Simulation summary

Formula, Symmetry, Method, Result
Ca3GaO (calcium gallium oxide), "Pm-3m, No. 221", r2SCAN+rVV10, density of states within about 0.2 eV of the Fermi level 0.673 states/eV per atom
Zn2AlPN4, I-4, HSEsol, volume 10 Å³/atom
BiSbSeTe2, "C2/m, No. 12", r2SCAN+D3(BJ), hole mass (harmonic mean over directions) 0.144 m_e
Sr2HfZrP4 (strontium hafnium zirconium phosphide), "P2/m, No. 10", PBEsol, energy of formation -1.3 eV/atom